Simulation summary

Within DFT-PBEsol, the ordered LiAgCl₁.₅Br₀.₅ (112̄0) surface [R3m] (7.6 Å thick layer) is found to have an electron affinity of 3.55 eV.

Within optB88-vdW, a 2D form of 2H graphite (carbon) (4-layer-thick film) is found to have an electron affinity of 4.60 eV. In the lab, C (graphite, P63/mmc) shows an electron affinity of 4.6 eV.